First-principles data

Formula, Symmetry, Method, Remark, Result
Pt3Pd3Ge2Si, P-6, SevenNet-l3i5 (machine-learned potential), -, elastic stiffness c44 22.50 GPa; Hill-averaged Poisson ratio 0.436
Ca2Cu4Ga3Si, P-4m2, PET-OMAD-S (machine-learned potential), -, elastic stiffness c44 27.24 GPa; Hill-averaged Poisson ratio 0.347
Ba2AgCu, R3m, PET-OMat-S (machine-learned potential), -, "elastic stiffness c44 3.69 GPa; Hill-averaged Poisson ratio 0.222; longitudinal wave velocity of the polycrystalline aggregate 2.035 km s⁻¹; speed of sound (shear waves, polycrystal) 1.216 km s⁻¹; ΘD (elastic) 116.6 K"
Ga2Te5, I4/m, r²SCAN, -, "elastic stiffness c44 16.02 GPa; Hill-averaged Poisson ratio 0.139; longitudinal wave velocity of the polycrystalline aggregate 2.753 km s⁻¹; speed of sound (shear waves, polycrystal) 1.782 km s⁻¹; ΘD (elastic) 182.0 K"
Zr2ZnAl, I4/mmm, PET-OMat-S (machine-learned potential), -, "elastic stiffness c44 80.44 GPa; Hill-averaged Poisson ratio 0.328; longitudinal wave velocity of the polycrystalline aggregate 4.982 km s⁻¹; speed of sound (shear waves, polycrystal) 2.518 km s⁻¹; ΘD (elastic) 315.1 K"
Nb8Ni, I4/mmm, PET-OMat-S (machine-learned potential), -, "elastic stiffness c44 30.85 GPa; Hill-averaged Poisson ratio 0.400; longitudinal wave velocity of the polycrystalline aggregate 5.225 km s⁻¹; speed of sound (shear waves, polycrystal) 2.136 km s⁻¹; ΘD (elastic) 277.1 K"
Mg4Pt2GaGe, P-6m2, SevenNet-0 (machine-learned potential), -, "elastic stiffness c44 25.54 GPa; Hill-averaged Poisson ratio 0.372; longitudinal wave velocity of the polycrystalline aggregate 4.178 km s⁻¹; speed of sound (shear waves, polycrystal) 1.888 km s⁻¹; ΘD (elastic) 241.6 K"
Au5Cu4, I4/mmm, EAM (force field), doubtful: it relaxed to a cell whose proportions differ from the given one's by over 8%, "elastic stiffness c44 56.84 GPa; Hill-averaged Poisson ratio 0.388; longitudinal wave velocity of the polycrystalline aggregate 3.493 km s⁻¹; speed of sound (shear waves, polycrystal) 1.496 km s⁻¹; ΘD (elastic) 204.9 K"
ScCuSe2, P3m1, MACE-MPA-0 (machine-learned potential), -, "elastic stiffness c44 22.94 GPa; Hill-averaged Poisson ratio 0.317; longitudinal wave velocity of the polycrystalline aggregate 4.471 km s⁻¹; speed of sound (shear waves, polycrystal) 2.314 km s⁻¹; ΘD (elastic) 277.7 K"
BaSrCa2Sb2O, I4mm, MACE-MPA-0 (machine-learned potential), -, "elastic stiffness c44 21.78 GPa; Hill-averaged Poisson ratio 0.235; longitudinal wave velocity of the polycrystalline aggregate 4.192 km s⁻¹; speed of sound (shear waves, polycrystal) 2.467 km s⁻¹; ΘD (elastic) 263.3 K"
VW2GeSi5, I4mm, PET-OMat-S (machine-learned potential), -, "elastic stiffness c44 163.8 GPa; Hill-averaged Poisson ratio 0.197; longitudinal wave velocity of the polycrystalline aggregate 6.696 km s⁻¹; speed of sound (shear waves, polycrystal) 4.113 km s⁻¹; ΘD (elastic) 564.6 K"
TaW5Mo4, P4/mmm, EAM (force field), -, "elastic stiffness c44 130.6 GPa; Hill-averaged Poisson ratio 0.300; longitudinal wave velocity of the polycrystalline aggregate 5.463 km s⁻¹; speed of sound (shear waves, polycrystal) 2.918 km s⁻¹; ΘD (elastic) 384.6 K"